compound; space group; case; theory; remark; E − E(P4/mmm order, 11% unlike pairs) [meV atom⁻¹]
tetragonal CoGa2Ni; P4/mmm; P4/mmm ordering, 33% unlike pairs; HSE06; doubtful: it includes the strain energy of another functional's geometry; 55.95